First-principles data

We ran DFT-HSE06 on Au(i) in CuAu-ordered Ga0.5Al0.5As (alloy with an ordered atomic arrangement) (remark: a lower state may be missing; spin-orbit coupling matters here, and is left out; less sure for a partly filled d or f shell; this method missed its lab check) and found that its transition level above valence band (+1/-1) is 1.30 eV and its transition level below conduction band (+1/-1) is 0.55 eV. We ran r2SCAN+rVV10 on the reaction OH(surface) + 1/2 F2(g) → F(surface) + 1/2 O2(g) + 1/2 H2(g) on fluorine-modified amorphous HfO2 in which 6.7 out of 6.7 OH per nm² have been substituted by F (surface unit cell of 1.20 nm²) (remark: not checked against measurements; a rebuilt layer, which a real surface needn't reach; one patch of a glass that a learned potential made) and found that its mean reaction energy (from zero up to this coverage) is -0.71 eV. We ran DFT-PBEsol on the (212) twin boundary in C11b WSi2 (remark: not checked against measurements) and found that its work of separation is 3.46 J/m². When the gas-phase reaction GeCl2(PH3) → GeCl2 + PH3 is calculated with a collision-limit estimate on ωB97M-V//PBE0-D3(BJ) (remark: not checked against measurements; at the collision or kT/h limit), the log10 of an upper bound on the high-pressure rate constant in s⁻¹ (200 °C) is 13.0, the log10 of an upper bound on the high-pressure rate constant in s⁻¹ (300 °C) is 13.1 and the log10 of an upper bound on the high-pressure rate constant in s⁻¹ (400 °C) is 13.1.